Calculated properties

When ZrO2 in the tetragonal P42/nmc structure with Sr replacing 3.12% of the cations, charge-balanced by vacancies on 1.56% of the O sites (in-plane lattice fixed to the polar phase's (001) plane at -1% biaxial strain, most stable orientation of this phase, one Zr31SrO63 special quasirandom structure) is calculated with r2SCAN+rVV10, the volume per cation site is 33.56 Å³ and the mean in-plane stress (positive if tensile) is -3.1 GPa.

We ran r2SCAN+rVV10 on GaN with 33.3% cation-site La doping in the layered-hexagonal (h-BN-type) phase, layers held planar (in-plane lattice fixed to that of wurtzite (0001) at 0% biaxial strain, one Ga32La16N48 special quasirandom structure) and found that its volume per cation site is 30.59 Å³, its c/a ratio is 1.749 and its mean in-plane stress (positive if tensile) is -0.8 GPa.

We ran r2SCAN+rVV10 on polar orthorhombic Hf0.5Zr0.5O2 (space group 29) with a cation-site Ti fraction of 6.25% (uniform switching through the tetragonal structure, (001) film, ε_biax = -3%, one quasirandom Hf15Zr15Ti2O64 cell) and found that its volume per cation site (at the transition state) is 31.86 Å³ and its calculated band gap (at the transition state) is 3.5 eV.

We ran r2SCAN+rVV10 on Hf0.5Zr0.5O2 in the tetragonal P42/nmc structure with Al replacing 12.5% of the cations, charge-balanced by vacancies on 3.12% of the O sites (in-plane lattice fixed to the polar phase's (111) plane at +2% biaxial strain, most stable orientation of this phase, one Hf14Zr14Al4O62 special quasirandom structure) (remark: the tetragonal cell is distorted, and is tetragonal only on average) and found that its volume per cation site is 33.46 Å³ and its mean in-plane stress (positive if tensile) is 5.0 GPa.

We ran r2SCAN+rVV10 on w-AlN:Lu with Lu at 8.33% of cation sites (uniform switching path through layered-hexagonal, (0001) film, ε_biax = -1%, one quasirandom Al44Lu4N48 cell) and found that its volume per cation site (at the transition state) is 19.18 Å³, its c/a ratio (at the transition state) is 1.452 and its calculated band gap (at the transition state) is 3.3 eV.

When polar orthorhombic (Pca21) ZrO2 with Sn on 6.25% of the cation sites and uncompensated vacancies on 1.56% of the O sites (stress-free, one quasi-random Zr30Sn2O63 cell, uniform polarization reversal with oxygen crossing the cation planes, through Pbcm) is calculated with r2SCAN+rVV10, the volume per cation site (at the transition state) is 33.09 Å³ and the calculated band gap (at the transition state) is 3.0 eV.

When wurtzite AlN with 4.17% Zn and 4.17% Ti on the cation sublattice (0 GPa, Al44Zn2Ti2N48 quasirandom supercell, single configuration) is calculated with r2SCAN+rVV10, the volume per cation site is 21.00 Å³, the c/a ratio is 1.598 and the mean internal parameter u is 0.3821.

We ran r2SCAN+rVV10 on Gd,Ti-codoped polar orthorhombic (Pca2_1) Hf0.5Zr0.5O2 with Gd on 6.25% and Ti on 3.12% of the cation sites and compensating vacancies on 1.56% of the O sites (0 GPa, Zr15Hf14Gd2TiO63 quasirandom supercell, single configuration) and found that its volume per cation site is 33.89 Å³ and its mean polar displacement of the anions from their fluorite sites is 0.262 Å.

We ran r2SCAN+rVV10 on vacancy-compensated antipolar Pbca-HfO2 (6.25 cation% Al, 3.12 cation% Ti, 1.56% of O sites vacant) (0 GPa, Hf29Al2TiO63 quasirandom supercell, single configuration) and found that its volume per cation site is 32.33 Å³.

When rock salt AlN with Nd on 8.33% of the cation sites (stress-free, one quasi-random Al44Nd4N48 cell) is calculated with r2SCAN+rVV10, the volume per cation site is 18.42 Å³.

When Pca21-phase Hf0.5Zr0.5O2 with calcium on 3.12% of its cation sites, 1.56% of its O sites vacant to compensate and a further 1.56% vacant without compensation (all stresses relaxed to zero, one SQS model Zr16Hf15CaO62, homogeneous (not domain-wall) switching with polar and spacer layers swapped) is calculated with r2SCAN+rVV10, the volume per cation site (at the transition state) is 33.65 Å³ and the calculated band gap (at the transition state) is 1.4 eV.

When the polar Pca2₁ phase of Hf0.5Zr0.5O2 with 12.5 cat.% Y and 12.5 cat.% Ta (0 GPa, Hf12Zr12Y4Ta4O64 quasirandom supercell, single configuration) is calculated with r2SCAN+rVV10, the volume per cation site is 33.82 Å³ and the mean polar displacement of the anions from their fluorite sites is 0.285 Å.

When zinc blende AlN co-doped with 12.5% Ca and 12.5% Ti on the cation sites (0 GPa, Al36Ca6Ti6N48 quasirandom supercell, single configuration) is calculated with r2SCAN+rVV10, the volume per cation site is 22.74 Å³.

We ran r2SCAN+rVV10 on w-Al0.75Sc0.25N:In with In at 8.33% of cation sites (unstressed, one Al32Sc12In4N48 SQS, uniform polarity inversion across the flat-layer hexagonal state) and found that its volume per cation site (at the transition state) is 22.11 Å³, its c/a ratio (at the transition state) is 1.278 and its calculated band gap (at the transition state) is 2.4 eV.

When the polar Pca2₁ phase of Hf0.5Zr0.5O2 doped with N on 3.12% of anion sites and compensated by vacancies on 1.56% of O sites (stress-free, one Hf16Zr16O61N2 SQS, homogeneous ferroelectric reversal along the tetragonal-mediated path) is calculated with r2SCAN+rVV10, the volume per cation site (at the transition state) is 33.49 Å³ and the calculated band gap (at the transition state) is 3.9 eV.

When HfO2 in the tetragonal P42/nmc structure with Sr replacing 3.12% of the cations, charge-balanced by vacancies on 1.56% of the O sites (in-plane lattice fixed to the polar phase's (111) plane at +3% biaxial strain, most stable orientation of this phase, one Hf31SrO63 special quasirandom structure) is calculated with r2SCAN+rVV10 (remark: the tetragonal cell is distorted, and is tetragonal only on average), the volume per cation site is 34.21 Å³ and the mean in-plane stress (positive if tensile) is 6.5 GPa.

We ran r2SCAN+rVV10 on tetragonal (P42/nmc) ZrO2 with Y on 6.25% of the cation sites and compensating vacancies on 1.56% of the O sites (clamped to the polar phase's (111) plane at +3% biaxial strain, in its own lowest orientation, one quasi-random Zr30Y2O63 cell) (remark: the tetragonal cell is distorted, and is tetragonal only on average) and found that its volume per cation site is 34.87 Å³ and its mean in-plane stress (positive if tensile) is 4.7 GPa.

We ran r2SCAN+rVV10 on P42/nmc-phase ZrO2 with 6.25% Al and 3.12% Ce cation substitution, compensated by vacancies on 1.56% of the O sites (0 GPa, Zr29Al2CeO63 quasirandom supercell, single configuration) and found that its volume per cation site is 33.78 Å³.

When hexagonal AlN (layered, sheets fixed flat) with an average Sc cation-site occupancy of 50% and the dopants in successively filled adjacent layers perpendicular to c (variable-cell relaxation to zero stress, Al24Sc24N48 supercell) is calculated with r2SCAN+rVV10, the volume per cation site is 23.20 Å³ and the c/a ratio is 1.193.

When the polar Pca2₁ phase of Hf0.5Zr0.5O2 with 12.5 cat.% Lu and 12.5 cat.% Nb (fully relaxed, one Hf12Zr12Lu4Nb4O64 SQS, lowest unconstrained polarization switching pathway found for 32 f.u.) is calculated with r2SCAN+rVV10, the volume per cation site (at the transition state) is 33.87 Å³ and the calculated band gap (at the transition state) is 3.6 eV.

We ran r2SCAN+rVV10 on wurtzite AlN with In on 16.7% of the cation sites ((0001) film at +2% biaxial strain, one quasi-random Al40In8N48 cell) and found that its volume per cation site is 22.84 Å³, its c/a ratio is 1.557, its mean internal parameter u is 0.3864 and its mean in-plane stress (positive if tensile) is 8.0 GPa.

We ran r2SCAN+rVV10 on polar orthorhombic (Pca21) HfO2 ((101) film at -3% biaxial strain, uniform polarization reversal through the tetragonal structure) (remark: the tetragonal structure is no minimum here, so the path may pass by others) and found that its volume per cation site (at the transition state) is 32.26 Å³ and its calculated band gap (at the transition state) is 5.2 eV.

We ran r2SCAN+rVV10 on o-ZrO2 (Pca2₁, polar) (pinned to the (001) surface mesh of the polar phase at +3% biaxial strain, own lowest-energy film orientation) and found that its volume per cation site is 35.16 Å³ and its mean in-plane stress (positive if tensile) is 9.0 GPa.

When ZrO2 (polar orthorhombic Pca2₁) doped with Gd on 6.25% of the cation sublattice and charge-balanced by vacancies on 1.56% of O sites ((111) film, -1% biaxial strain, one Zr30Gd2O63 SQS) is calculated with r2SCAN+rVV10, the volume per cation site is 34.08 Å³, the mean polar displacement of the anions from their fluorite sites is 0.262 Å and the mean in-plane stress (positive if tensile) is -3.1 GPa.

We ran r2SCAN+rVV10 on layered hexagonal (held flat) Ga0.75Sc0.25N with Lu on 4.17% of the cation sites (stress-free, one quasi-random Ga34Sc12Lu2N48 cell) and found that its volume per cation site is 23.44 Å³ and its c/a ratio is 1.330.

When tetragonal (P42/nmc) Hf0.5Zr0.5O2 with Sc on 6.25% of the cation sites and compensating vacancies on 1.56% of the O sites (clamped to the polar phase's (001) plane at -2% biaxial strain, in its own lowest orientation, one quasi-random Hf15Zr15Sc2O63 cell) is calculated with r2SCAN+rVV10, the volume per cation site is 32.34 Å³ and the mean in-plane stress (positive if tensile) is -7.7 GPa.

We ran r2SCAN+rVV10 on HfO2 (polar orthorhombic Pca2₁) doped with Ba on 3.12% of the cation sublattice and charge-balanced by vacancies on 1.56% of O sites (0 GPa, Hf31BaO63 quasirandom supercell, single configuration) and found that its volume per cation site is 33.42 Å³ and its mean polar displacement of the anions from their fluorite sites is 0.289 Å.

We ran r2SCAN+rVV10 on wurtzite Al0.67Sc0.33N with 4.17% Ca and 4.17% Si on the cation sublattice (unstressed, one Al28Sc16Si2Ca2N48 SQS, uniform polarity inversion across the flat-layer hexagonal state) and found that its volume per cation site (at the transition state) is 22.43 Å³, its c/a ratio (at the transition state) is 1.283 and its calculated band gap (at the transition state) is 2.1 eV.

We ran r2SCAN+rVV10 on tetragonal (P42/nmc) HfO2 with Gd on 3.12% of the cation sites, Sc on 3.12% of the cation sites and compensating vacancies on 1.56% of the O sites (stress-free, one quasi-random Hf30GdScO63 cell) (remark: the tetragonal cell is distorted, and is tetragonal only on average) and found that its volume per cation site is 33.26 Å³.

We ran r2SCAN+rVV10 on GaN with 25% cation-site Yb doping in the layered-hexagonal (h-BN-type) phase, layers held planar (0 GPa, Ga36Yb12N48 quasirandom supercell, single configuration) and found that its volume per cation site is 24.40 Å³ and its c/a ratio is 1.357.

We ran r2SCAN+rVV10 on tetragonal (P42/nmc) HfO2 with B on 6.25% of the cation sites and compensating vacancies on 1.56% of the O sites (stress-free, one quasi-random Hf30B2O63 cell) (remark: the tetragonal cell is distorted, and is tetragonal only on average) and found that its volume per cation site is 32.96 Å³.

We ran r2SCAN+rVV10 on polar orthorhombic (Pca21) HfO2 with Gd on 3.12% of the cation sites and Nb on 3.12% of the cation sites (stress-free, one quasi-random Hf30GdNbO64 cell, uniform polarization reversal with oxygen crossing the cation planes, through Pbcm) (remark: 4f levels left out) and found that its volume per cation site (at the transition state) is 32.46 Å³ and its calculated band gap (at the transition state) is 3.7 eV.